Simulation summary

Formula & Space group & Case & Method & Volume per atom [Å3/atom] \\
\hline
In2AlPAs2 & Cm & - & MACE-MPA-0+D3(BJ) (machine-learned potential) & 25.5 \\
EuIn2Si2 & P4mm & -2.4% uniaxial strain along [001] & PBEsol & 26.9 \\